| Compound | Symmetry | System | Theory | Remark | Result |
|---|---|---|---|---|---|
| Cd₄HgTe₅ | No. 119 | - | Stillinger-Weber (force field) | - | isotropic shear modulus μ (Hill approximation) 18.74 GPa; modulus of elasticity (Hill average) 49.02 GPa; second-order elastic constant C11 69.75 GPa; second-order elastic constant C12 25.09 GPa; second-order elastic constant C13 32.87 GPa; second-order elastic constant C33 61.88 GPa |
| Sc4As3Te | P63/mmc | - | PBEsol | - | mean density of states in a window of roughly ±0.4 eV centred on EF 0.301 states/eV per atom; isotropic shear modulus μ (Hill approximation) 55.01 GPa; modulus of elasticity (Hill average) 136.2 GPa; second-order elastic constant C11 149.9 GPa; second-order elastic constant C12 51.31 GPa; second-order elastic constant C13 60.50 GPa |
| Ti4CuZn | - | (110) film, about 10 Å thick, with Ag for the outermost Cu | HSE06 | doubtful: the cells may be in different spin or electronic states, so their differences needn't come from the stated change | E_vac − EF 3.9 eV |
| PdCu5Zn6 | Cmmm | (010) surface, 11.4 Å film | PET-MAD-S 1.6 (machine-learned potential) | - | specific surface energy 1.5 J/m^2 |
| Fe₂InY₂ | No. 10 | - | SOGGA11 | - | mean atomic volume 22 A^3/atom |
| Na₃O₃SV | No. 161 | N-on-S substitution, 1/4 substitution | PBEsol+SOC | - | total magnetization of the cell 1.002 μ_B; max. atomic spin moment ms 0.491 μ_B; magnitude of the largest atomic orbital magnetic moment 0.086 μ_B |
| Ca₆HfO₈ | No. 225 | - | PBEsol | - | mean atomic volume 14 A^3/atom |
| rocksalt scandium phosphide | - | S-on-P substitution, 1/27 substitution | LDA | doubtful: it includes the strain energy of another functional's geometry | substitution energy E_sub -1.8 eV |
| L10 MnPt | - | vanadium-on-Pt substitution, 1/16 substitution | AM05 | doubtful: it includes the strain energy of another functional's geometry | substitution energy E_sub 1.2 eV |
| AlH3 | Cmcm | Zn substituting for Al (site 1 of 2), 1 in 18 | PBEsol | - | substitution energy E_sub 2.7 eV |
| Cd₂S₃SeZn₂ | No. 42 | As-on-S substitution (site 2 of 2), 1/12 substitution | PBEsol | - | theoretical largest eigenvalue gap in the neighborhood of the Fermi level 0.424 eV; theoretical ε(lowest unoccupied) − ε(highest occupied) 0.000 eV |
| Ag₂BaS₂SiTe₂ | No. 5 | (100) surface, 17.8 Å thick film | r²SCAN-L | doubtful: the cells may differ in a second way, such as a distortion that only some of them made, so their differences needn't come from the stated change | ionization potential 5.2 eV |
| NbPd8 | I4/mmm | (100) surface, 16.5 Å film | r²SCAN | - | ⟨dNN⟩ 2.708 Å; geometric slab thickness excluding atomic radii 15.11 Å; minimum interatomic distance 2.680 Å |
| Rb2HgGeSe4 | I-42m | (001) surface, 10.4 Å film | r²SCAN | - | ⟨dNN⟩ 2.665 Å; geometric slab thickness excluding atomic radii 9.938 Å; minimum interatomic distance 2.329 Å |
| Mg5ZnGeO8 | Immm | - | PBEsol | - | static k value 10 |
| La₂OSe₂ | No. 36 | - | r²SCAN+rVV10 | doubtful | directionally averaged hole effective mass (harmonic mean) 1.127 m₀ |
| MnNb₂Ta₂ | No. 139 | - | HISS | - | mean density of states in a window of roughly ±0.2 eV centred on EF 0.671 states/eV per atom |
| AlHf₂ | No. 140 | - | rVV10 | - | mean density of states in a window of roughly ±0.4 eV centred on EF 1.101 states/eV per atom |
| Cu3Au-type Ni₃Pt | - | Bi-on-Pt substitution, 1/8 substitution | r²SCAN | doubtful | total magnetization of the cell 21.05 μ_B |
| Ge₃Mg₄Sr | No. 123 | K-on-Sr substitution, 1/4 substitution | r²SCAN | - | substitution energy E_sub 1.2 eV |
| B₂Ba₄N₄O | No. 64 | Al-on-B substitution, 1/8 substitution | PBEsol | doubtful: the cell isn't fully relaxed | substitution energy E_sub 3.4 eV |
| RuPt | P4/mmm | (110) surface, 5.7 Å film | PBEsol+DMFT | - | largest persistent d-electron local moment in the paramagnet 0.415 μ_B; maximum equal-time d-shell moment 1.721 μ_B; m*/m_band 1.280 |
| BaCdOSe | P63mc | In substituting for Cd, 1 in 8 | PBEsol | - | substitution energy E_sub 0.7 eV |
| Se (selenium) | No. 221 | Br on a lattice site, 1/32 substitution | r²SCAN | - | mean density of states in a window of roughly ±0.4 eV centred on EF 0.509 states/eV per atom |